- clean Ru(0001) compared with amorphous Al₂O₃ with an OH density of 7.2 nm⁻², initial uptake of tetrakis(dimethylamido)titanium with no inhibitor, p_precursor = 10 Pa: transition-state theory on r²SCAN+rVV10 (no better than guessing on published processes) (remark: this method missed its lab check on sticking probabilities; first steps on ideal surfaces, not a film's selectivity; one patch of a glass that a learned potential made; the slab has a lower form; this approach missed its lab check on selectivity; uptake on Ru(0001) may be too high) log10 of the uptake rate on Ru(0001) over that on Al2O3 (150 °C) 0.0, log10 of the uptake rate on Ru(0001) over that on Al2O3 (250 °C) 0.1